Simulation summary

ZnCN2(110) grown on SrTiO3(110) by r2SCAN+rVV10 with HSE06 band edges → band offset VBM(ZnCN2) − VBM(SrTiO3) 1.07 eV, band offset CBM(ZnCN2) − CBM(SrTiO3) 2.65 eV